Computed values

crystal, space group, system, functional, theoretical absorption onset relative to the band gap [eV], theoretical Kane energy at the minimum direct band gap [eV], index of refraction at 589 nm, optical birefringence at 589 nm
CaMnO3, Pnma, "gap: own, wavelength: 589, thickness: 30", DFT-r2SCAN, 0.12, 0.04, 3.40, 0.128